orthorhombic Al8Cu3Pt2Co3 (space group Pmm2), +2.4% (001) biaxial strain by vdW-DF-C09 → density of states within about 0.4 eV of the Fermi level 0.398 states/eV per atom